Simulation summary

formula, symmetry, system, theory, remark, result
gaseous BCl, -, name: boron monochloride, PBE0-D3(BJ)//ωB97X-D3(BJ), not checked against measurements; more diffuse functions might bind the anion more; the ion is at best metastable, adiabatic EA 0.12 eV; vertical detachment energy of the anion 0.34 eV
an isolated pair of neutral Na and Ti atoms, -, "lowest electronic state found, spin-unrestricted", scalar-relativistic r2SCAN, -, N↑ − N↓ at 0.9 Å separation 1; N↑ − N↓ at 1 Å separation 3; N↑ − N↓ at 1.1 Å separation 3; N↑ − N↓ at 1.2 Å separation 3; N↑ − N↓ at 1.3 Å separation 3; N↑ − N↓ at 1.4 Å separation 3
otherwise Cl-terminated Si(001)-(2×1), -, "reaction CH3* + H* → CH4(g) (recombinative desorption) at the two atoms of one dimer (Ge-CH3 and Ge-H), periodic cell with a 2.36 nm² cross section", r2SCAN+rVV10, -, TS bond length of the new C-H bond 1.48 Å; saddle-point distance R(Ge···C) of the bond broken in the reaction 2.18 Å; saddle-point distance R(Ge···H) of the bond broken in the reaction 1.95 Å; lower limit on ν_i of the TS imaginary mode 1317 cm^-1
"Ca:HfO2 in the non-polar Pbcn phase, with Ca on 3.12% of cation sites and compensating V_O on 1.56% of O sites", -, "epitaxially strained to the (001) plane of the polar phase at -3% biaxial strain, in its own lowest-energy orientation, single Hf31CaO63 SQS", r2SCAN+rVV10, not checked against measurements, "shortest pseudocubic lattice parameter 4.871 Å; intermediate-length cell edge in the pseudocubic setting 5.078 Å; max(a_pc, b_pc, c_pc) 5.777 Å"
aqueous oxidation of the Si-Si bond of SiH(SiH3)2-SiH3 (a cluster model of silicon) by H2O2 with H3O⁺, -, "one-step oxidation mechanism, with 3 additional explicit waters, etchant as a preformed complex at 1 M", LC-ωPBE-D3(BJ)/SMD//B3LYP-D4, this method missed its lab check; the change with temperature is unreliable, log10 of the pseudo-first-order Eyring rate constant per bond in s⁻¹ at 80 °C and 1 mol/L preassociated etchant -13.0
α-SnO, P4/nmm, interstitial As, HSE06, -, nearest-neighbor As-Sn distance (charge state -1) 2.36 Å
non-crystalline TiO2 with 4.1 surface OH groups per square nanometer, -, "reaction O-H* + HfCl4 → O-HfCl3* + HCl at a full inhibitor layer of acetic acid (bound by AcOH + OH* → C2H3O2* + H2O; 4.1 per nm²), less one molecule per cell,, lateral cell area: 1.46 nm²", r2SCAN+rVV10, not checked against measurements; one patch of a glass that a learned potential made, "energy of the transition state with respect to the separated reactants -0.62 eV; barrier height measured from the adsorbed state 0.57 eV; ΔE‡ shift of the TS level by the inhibitor (inhibited − uninhibited, best site on each) 0.85 eV; reaction energy with the products still adsorbed, referenced to the separated reactants -0.72 eV; net reaction energy with reactants and products at infinite separation -0.40 eV"
amorphous Al2O3 with 7.2 OH per nm², -, "dicarbonyl(methylcyclopentadienyl)(nitrosyl)molybdenum adsorbed on a full inhibitor layer of (dimethylamino)trimethylsilane (bound by SiMe3(NMe2) + H* → SiC3H9* + C2H7N; 2.7 per nm²), 1.11 nm² cell", transition-state theory on HSE06-D3(BJ)//r2SCAN+rVV10, not checked against measurements; one patch of a glass that a learned potential made; the slab has a lower form; with estimated vibrations, Arrhenius parameter E_a of molecular desorption at 250 °C 0.69 eV; log10 of the first-order rate constant for molecular desorption in s⁻¹ at 150 °C 9.6; log10 of the first-order rate constant for molecular desorption in s⁻¹ at 250 °C 11.2; log10 of the first-order rate constant for molecular desorption in s⁻¹ at 350 °C 12.3
Al3Zr, I4/mmm, "off-center Ni on Zr's site, D023 structure", r2SCAN, not checked against measurements, "E_f − E_f,min for Ni sites, Al-rich limit bounded by zero native defect formation energy 0.00 eV; E_f − E_f,min for Ni sites, Zr-rich limit bounded by zero native defect formation energy 2.81 eV; relative formation energy of Ni (most stable site = 0) at chemical potentials midway between the two limits 0.94 eV"
"gas-phase electron–TaO(NH2)3 collision process yielding the Ta(NH2)3⁺ fragment ion, a neutral O atom and 2 free electrons", -, -, r2SCAN-D4//ωB97X-D3(BJ), not checked against measurements, "E_th (thermochemical, 0 K) 13.98 eV"
cubic zinc selenide, -, H-for-Se substitution (H_{Se}), r2SCAN with HSE06 band edges, the host's gap may be too narrow; this method missed its lab check, (−1/+1) level relative to the valence band maximum 1.94 eV; (−1/+1) level's depth below the conduction band minimum 0.48 eV
"methyl-terminated amorphous SiO2 with residual OH (2.8 Si-CH3 and 1.4 OH per nm²), a model of SiOCH", -, "reaction aniline → NHPh* + H* (by N-H scission, opening one of the surface's Si-O bonds), lateral cell area: 1.45 nm²", rev-vdW-DF2//r2SCAN+rVV10, not checked against measurements; one patch of a glass that a learned potential made; the slab may have a lower form, "reaction energy with the products still adsorbed, referenced to the separated reactants -0.33 eV"
tetragonal P42/nmc Hf0.5Zr0.5O2 co-doped with Gd on 3.12% of cation sites and F on 1.56% of anion sites, -, "stress-free, Zr16Hf15GdO63F SQS supercell, one configuration", HSE06 on r2SCAN+rVV10 geometries, the same calculation in r2SCAN+rVV10 missed its lab check, energy relative to the polar o-phase (Pca2_1) 52.7 meV per formula unit
polar o-phase (Pca21) HfO2 (001) film with 6 layers of metal ions and vacuum on both sides, -, "bulk P ∥ c, 2 HF/face taken up in a 26 Å² cell, P+ and P− faces as cut", PBEsol on r2SCAN+rVV10 geometries, "not checked against measurements; the film left that phase as it relaxed, and what it became depends on the search; sensitive to the arrangement of H", vacuum level difference between the polar faces (positive minus negative) 0.34 eV
otherwise uncovered (11-20) surface of GaN, -, "reaction NH3(g) + H* → NH2* + H2(g) (exchange with a surface group; the molecule's H atom bonds to the surface group's H atom, and the rest of the molecule stays on the surface) at a surface Ga atom, 1.14 nm² slab cell", HSE06-D3(BJ)//r2SCAN+rVV10, not checked against measurements, "binding energy before reaction (negative if bound) -1.92 eV; net reaction energy including product desorption, from separated reactants to separated products -0.10 eV; E(adsorbed products) − E(separated reactants), before desorption -0.20 eV; desorption energy of the volatile product 0.10 eV"
rutile TiO2 with 2 Sc_Ti and 1 V_O per 8-f.u. cell, -, "most stable of the arrangements considered, (001) epilayer, 0% equibiaxial strain, symmetry Imm2", r2SCAN+rVV10, not checked against measurements, average distance from Ti to its bonded neighbors 1.913 Å; minimum bond length around Ti 1.762 Å; ECN of Ti 5.2; greatest distance of any Ti atom from its ideal site 0.41 Å; average distance from Sc to its bonded neighbors 2.101 Å; minimum bond length around Sc 2.078 Å
"Sb-doped 4H-SiC (P6₃mc, 1.3×10²¹ cm⁻³, 2.78% of C sites substituted)", -, "periodically repeated neutral dopants, h site coordinated by 4 Si, r2SCAN lattice constants of the pristine host, site symmetry 3m, no SOC", TASK on r2SCAN geometries, "not checked against measurements; another form is close in energy, and other methods may prefer it", height of the Fermi level above the conduction band bottom for rigid-band doping of the pure crystal to the same free-electron density 0.431 eV; density of states at E_F with the host bands unperturbed and E_F shifted to give the same electron concentration 7.2e+21 per eV per cm³
"BuOH adsorbed on Mo(110), with half a layer of O in threefold hollows (2×1)", -, "molecular adsorbate, areal density 0.89 nm⁻²", r2SCAN+rVV10, -, "Q_Bader(adsorbate), net 0.06 e; adsorbate-induced work function change -0.98 eV"
the gas-phase dissociative electron attachment e⁻ + CHI3 → CI3 + H⁻, -, -, r2SCAN-D4//ωB97X-D3(BJ), not checked against measurements, "E_th (thermochemical, 0 K) 2.95 eV"
AlCu3, "Pmmn, orthorhombic", "Cl-for-Cu substitution (Cl_{Cu}), the 4e Cu site, with the a axis shorter than b", PBEsol, not checked against measurements, "E_f − E_f,min for Cl sites, Cu-rich limit bounded by zero native defect formation energy 0.38 eV; E_f − E_f,min for Cl sites, Al-rich limit bounded by zero native defect formation energy 0.02 eV; relative formation energy of Cl (most stable site = 0) at chemical potentials midway between the two limits 0.02 eV"
the gas-phase dissociation AlOI → AlI + O, -, -, CCSD(T)//ωB97X-D3(BJ), not checked against measurements, D_0 4.45 eV
polar orthorhombic (Pca21) HfO2 with Y on 6.25% of the cation sites and compensating vacancies on 1.56% of the O sites, -, "(111) film at -2% biaxial strain, one quasi-random Hf30Y2O63 cell, single domain, axis 1 the long one and 3 along the polarization as counted from fluorite", r2SCAN+rVV10, -, clamped-ion piezoelectric coefficient e33 0.59 C/m2; ionic contribution to the piezoelectric coefficient e33 -2.22 C/m2; unrelaxed-ion elastic constant C33 467 GPa
the reaction CH3OH* → CH2OH* + H* on Ir(111) precovered with 13.6 F per nm², -, 1.03 nm² cell, harmonic transition-state theory on rev-vdW-DF2, this method missed its lab check on clean surfaces' barriers, decadic logarithm of the forward rate coefficient in s⁻¹ at 200 °C 6.3; decadic logarithm of the forward rate coefficient in s⁻¹ at 300 °C 7.3; decadic logarithm of the forward rate coefficient in s⁻¹ at 400 °C 8.1; log10 of the reverse reaction rate per site in s⁻¹ at unit coverages and 300 °C 7.4
strontium-doped tetragonal HfO2 (space group P42/nmc) with Sr on 3.12% of its cation sites and compensating vacancies on 1.56% of its O sites, -, "epitaxially strained to the (111) plane of the polar phase at +2% biaxial strain, in its own lowest-energy orientation, single Hf31SrO63 SQS", LDA, "not checked against measurements; the tetragonal cell is distorted, and is tetragonal only on average", "shortest pseudocubic lattice parameter 5.040 Å; intermediate-length cell edge in the pseudocubic setting 5.055 Å; max(a_pc, b_pc, c_pc) 5.160 Å"
V_O in low-density a-InGaZnO4 (4.75 g/cm³), -, "168-atom supercell, sample 3", HSE06, a learned potential made the glass; not checked against measurements, "long-range migration enthalpy E_m from the ground-state site, q = +2 1.65 eV"
the fourth transition state in the aqueous cleavage of the Si-N bond of Si(NH2)F2-NHSiH3 (a cluster model of silicon nitride) by HF with H3O⁺, -, "3 further explicit waters, etchant at 1 mol/L, its parts already together, associative path; at this point: Si-F forms and 2 H transfers", ωB97M-V/SMD//B3LYP-D4, -, Si-N Wiberg bond order (bond to the leaving group) 0.48; partial charge on the central Si from IAO population analysis 1.93 e; charge of the departing N atom in the intrinsic atomic orbital basis -0.93 e; Wiberg bond order (WBO) of the forming silicon–fluorine bond 0.12
AbC AcB-stacked antiparallel bilayer HfSe2, -, "strain: +4% biaxial, stacking order: bottom → top, anions: uppercase", rev-vdW-DF2, not checked against measurements; sensitive to the choice of valence shells, distance from the top atomic plane of the lower layer to the bottom atomic plane of the upper layer 3.116 Å
Cu(111) (clean surface), -, "tetrakis(dimethylamido)zirconium adsorbed on a full inhibitor layer of butanethiol (bound by BuSH → C4H9S* + ½ H2; 6.1 per nm²), less one molecule per cell,, lateral cell area: 1.48 nm²", transition-state theory on r2SCAN+rVV10, not checked against measurements; with estimated vibrations, log10 of the first-order rate constant for molecular desorption in s⁻¹ at 150 °C 12.1
h-BN, P63/mmc, "Ta on B's site, in the growth that favours it most, with chemical potentials relative to the elements of -0.92 eV for Ta and -0.88 eV for B", r2SCAN+rVV10 with HSE06 band edges, not converged with the cell's size; an unsure finite-size correction; not checked against measurements, formation energy at the VBM for charge state +2 1.10 eV; formation energy at the VBM for charge state -3 22.38 eV
H-terminated 4H-SiC(000-1) with bilayer steps, -, "reaction SiH4(g) + H* → SiH3* + H2(g) (exchange with a surface group; the molecule's Si atom gives one of its own H atoms to the leaving group, and takes the surface's) at a surface Si atom at a step's edge, 2.62 nm² slab cell", HSE06-D3(BJ)//r2SCAN+rVV10, not checked against measurements, "binding energy before reaction (negative if bound) -0.30 eV; net reaction energy including product desorption, from separated reactants to separated products 0.07 eV; E(adsorbed products) − E(separated reactants), before desorption 0.04 eV; desorption energy of the volatile product 0.04 eV"
gas-phase dissociative electron attachment e⁻ + SiMe(NC4H8) → SiMe + NC4H8⁻, -, ligand: pyrrolidino, CCSD(T)//ωB97X-D3(BJ), not checked against measurements, "E_th (thermochemical, 0 K) 3.43 eV"
Si3N4/Si(111) interface, -, Si atom (bonded to 4 N at 1.67 to 1.86 Å; 1.7 Å from the defect's centre; 1.5 Å into the amorphous Si3N4 from the interface) at an N dangling bond (backed by two Si) (charge 0; spin moment 1 μB; 0.8 Å into the amorphous Si3N4 from the interface) in a stack, HSE06, one small model of the interface; not converged with the cell's size, ground-state Si partial charge from intrinsic atomic orbitals 1.43 e